gaseous SiF2ClBr⁻, doublet, anion of: bromochlorodifluorosilane; ωB97X-D3(BJ); F-Si-F angle 104 degrees
gaseous SiHF2Br⁺, doublet, cation of: bromodifluorosilane; ωB97X-D3(BJ); F-Si-F angle 116 degrees; F-Si-H angle 117 degrees
gaseous SiF2ClBr, name: bromochlorodifluorosilane; ωB97X-D3(BJ); F-Si-F angle 108 degrees
gaseous SiHF2Cl⁺, doublet, cation of: chlorodifluorosilane; ωB97X-D3(BJ); F-Si-F angle 116 degrees; smallest F-Si-H angle 117 degrees; largest F-Si-H angle 118 degrees